Calculated properties

We ran PBEsol on HSE06 geometries on F on the C site paired with vanadium on the Si site in 4H-silicon carbide (space group P63mc) (4H polytype, charge +1, spin 3/2, on the hexagonal site of C and the quasi-cubic site of Si, about C1 symmetry, nucleus: Si with 4 C at 1.85 to 1.89 Å, 3.08 Å from the atom with the most spin) (remark: this charge is never the stable one; a state with opposed spins is lower; the ground state is unsure; the isotropic part lacks core polarization) and found that its A_iso(²⁹Si) is -24.8 MHz and its anisotropic ²⁹Si hyperfine constant b (A∥ = a + 2b) is -0.76 MHz.

When the (P_Si + V_Si) complex in hafnon (hafnium silicate) (charge 0, spin 1/2, about C1 symmetry, nucleus: Si with 4 O at 1.62 to 1.63 Å, 2.9 Å from the atom with the most spin) is calculated with r²SCAN on HSE06 geometries (remark: the isotropic part lacks core polarization), the A_iso(²⁹Si) is -0.08 MHz and the anisotropic ²⁹Si hyperfine constant b (A∥ = a + 2b) is -0.50 MHz.

When Hf on Si's site next to a vacancy of N in beta-Si3N4 (space group P63/m) (charge -2, spin 1/2, on the N site with 3 Si at a mean 1.74 Å, about Cs symmetry, nucleus: Si with 4 N at 1.68 to 1.75 Å, 3.03 Å from the atom with the most spin, mean of 2 alike) is calculated with PBEsol on HSE06 geometries (remark: the isotropic part lacks core polarization), the A_iso(²⁹Si) is -11.2 MHz and the anisotropic ²⁹Si hyperfine constant b (A∥ = a + 2b) is -0.65 MHz.

We ran HSE06 on Zr on Si's site next to interstitial Na in α-quartz SiO2 (space group P3221) (charge 0, spin 1/2, about C1 symmetry, nucleus: Si with 4 O at 1.58 to 1.63 Å, 3.32 Å from the atom with the most spin) (remark: this charge is never the stable one; the isotropic part lacks core polarization) and found that its A_iso(²⁹Si) is -8.24 MHz and its anisotropic ²⁹Si hyperfine constant b (A∥ = a + 2b) is -0.71 MHz.

When the (Sb_Si + Se_Si) complex in silicon (charge 0, spin 1/2, about C3v symmetry, nucleus: Si with 4 Si at 2.34 to 2.36 Å, 5.79 Å from the atom with the most spin, mean of 3 alike) is calculated with r²SCAN on HSE06 geometries (remark: probably depends on the cell's size; the isotropic part lacks core polarization), the A_iso(²⁹Si) is -19.6 MHz and the anisotropic ²⁹Si hyperfine constant b (A∥ = a + 2b) is -0.49 MHz.